formula	symmetry	case	functional	remark	result	measured
CoZrO3	R-3	-	PBEsol	-	formation energy -2.23 eV per atom	-
N1 Zr6	P$\bar{3}$1m	-	r2SCAN	-	formation energy -0.60 eV per atom	-
Co2 Pd1 Sn2	Pmma	-	r2SCAN	doubtful: it includes the strain energy of another functional's geometry	formation energy -0.10 eV per atom	-
Co2 K1 Se2	I4/mmm	-	MS-PBEl	doubtful: it relaxed to a cell whose proportions differ from the given one's by over 8%	net magnetization 0.93 μB per atom	-
LN-type ZnTiO$_{3}$	-	-	PET-OMat-S (machine-learned potential)	-	atomic volume 10.6 Å3/atom	-
Nb3 S5 Se3 Sn1	P3m1	-	PET-OMat-S (machine-learned potential)	doubtful: it includes the strain energy of another functional's geometry	formation energy -0.73 eV per atom	-
A-La$_{2}$O$_{3}$	-	applied [0001]–[1$\bar{1}$00] shear of +1.2%	HSE06	doubtful	hole effective mass (harmonic mean over directions) 1.580 m_e	-
K2CdSiTe4	Fmm2	+1.5% biaxial strain in the (010) plane	LDA	-	calculated band gap 0.62 eV	-
Mo1 O6 V2	P$\bar{3}$1m	-	PBEsol+U	-	net magnetization 0.44 μB per atom	-
ordered ScSe$_{0.2}$S$_{0.8}$	Immm	-	r2SCAN+D3(BJ)	-	D(E) averaged from about 0.2 eV below to about 0.2 eV above E$_{F}$ 0.529 states/eV per atom	-
Al2 In2 P1 Sb3	R3m	-	revTPSS	-	calculated band gap 0.00 eV	-
β-ZrSi	Cmcm	+1.5% uniaxial strain along [100]	HISS	-	calculated band gap 0.00 eV	unstrained ZrSi (phase not stated): band gap = 0 eV (metallic, no gap)
Cd1 Pd7	Fm$\bar{3}$m	biaxial ε$_{∥}$ = +1.2%, (110) plane	r2SCAN	-	D(E) averaged from about 0.2 eV below to about 0.2 eV above E$_{F}$ 1.364 states/eV per atom; energy relative to the unstrained structure 3.276 meV atom⁻¹; mean biaxial stress (tension positive) 2.856 GPa	-
In2HfC	P63/mmc	-	LDA	-	frequency of the lowest Γ-point optical mode (negative values denote imaginary frequencies) 36.67 cm^-1	-
As2 Mg3 O8	Cmce	-	r2SCAN	doubtful	hole effective mass (harmonic mean over directions) 3.245 m_e	-
Cd1 Hg1 Se3 Zn1	Imm2	-	M06-SX	-	calculated band gap 1.21 eV	-